Computed values

1. cubic La4Sb3H3 (I-43d): r2SCAN meta-GGA magnetization M 0.00 μ_B/atom